Q: What does rSCAN give for Hf3TiS8 in P2?
A: The calculated widest gap near the Fermi level is 0.841 eV and the calculated gap between filled and empty levels is 0.841 eV.

Task: estimate the PBEsol+D3 result for a Sb-for-Mg substitution in magnesium cadmium mercury sulfide (MgCd₂HgS₄) in #6 (1 in every 4 substituted).
Answer: calculated widest gap near the Fermi level 1.124 eV and calculated gap between filled and empty levels 0.000 eV

Measurements on GaAs0.75Sb0.25 (alloy, F-43m) find a band gap of 1.08 eV (film, 300 K, photoemission).
Q: What does HSE06 give for Ga₄As₃Sb in #25?
A: The calculated widest gap near the Fermi level is 0.838 eV and the calculated gap between filled and empty levels is 0.838 eV.

Q: What does HSE06 give for a P-for-Ga substitution in Ga₂S₂Te in #109 (1 in every 12 substituted)?
A: The calculated widest gap near the Fermi level is 2.340 eV and the calculated gap between filled and empty levels is 2.340 eV.

Q: What does DSH give for a neutral O vacancy (3-fold site) in scandium hafnium niobium oxide (ScHf₂NbO₈) in #82 (simulation box of 24 atoms)?
A: The calculated widest gap near the Fermi level is 2.610 eV, the calculated gap between filled and empty levels is 2.589 eV, the net spin moment of the cell is 2 μB and the largest spin moment on one atom is 0.573 μB.

Task: estimate the HSE12 result for lithium gold sulfide (LiAuS₂) in #12.
Answer: calculated widest gap near the Fermi level 0.677 eV and calculated gap between filled and empty levels 0.532 eV

Task: estimate the HSE06 result for a Sb-for-P substitution in a sheet of AgP₂VS₆ (1 in every 4 substituted) (remark: not the ground state).
Answer: calculated widest gap near the Fermi level 1.753 eV, calculated gap between filled and empty levels 1.753 eV, net spin moment of the cell 4 μB and largest spin moment on one atom 1.861 μB

Q: What does HSE06 give for an isolated sheet of TiSn₄S₅Se₅?
A: The calculated widest gap near the Fermi level is 1.018 eV and the calculated gap between filled and empty levels is 1.018 eV.

Q: What does HSE06 give for RbLaSiC₄N₈ in #82?
A: The calculated widest gap near the Fermi level is 5.623 eV and the calculated gap between filled and empty levels is 5.623 eV.

Task: estimate the HSE06 result for InGaSTe in Pm.
Answer: calculated widest gap near the Fermi level 1.437 eV and calculated gap between filled and empty levels 1.437 eV

Task: estimate the r²SCAN+D3(BJ) result for a neutral Ti vacancy (site 1 of 3) in rubidium titanium oxide (Rb₂Ti₆O₁₃) in #12 (simulation box of 42 atoms).
Answer: calculated widest gap near the Fermi level 1.622 eV and calculated gap between filled and empty levels 1.622 eV

Task: estimate the HSE06 result for lanthanum nickel oxide (La₂Ni₂O₅) in #15.
Answer: calculated widest gap near the Fermi level 2.296 eV, calculated gap between filled and empty levels 2.296 eV and largest spin moment on one atom 1.702 μB

Q: What does B1WC give for 4H-GeC in #186?
A: The calculated widest gap near the Fermi level is 3.082 eV and the calculated gap between filled and empty levels is 3.082 eV.

In experiments on SiO2 (phase not stated), the band gap is 9.0 eV (300 K).
Task: estimate the v2-sregTM result for JBW zeolite SiO₂.
Answer: calculated widest gap near the Fermi level 5.564 eV and calculated gap between filled and empty levels 5.564 eV

Q: What does r²SCAN+rVV10 give for lead cadmium tin sulfide (Pb₂CdSn₂S₅) in #12?
A: The calculated widest gap near the Fermi level is 0.361 eV and the calculated gap between filled and empty levels is 0.361 eV.

Q: What does optB86b-vdW give for a Br-for-O substitution (site 2 of 5) in lithium molybdenum oxide (Li₄MoO₅) in #2 (1 in every 20 substituted)?
A: The calculated widest gap near the Fermi level is 2.323 eV and the calculated gap between filled and empty levels is 0.451 eV.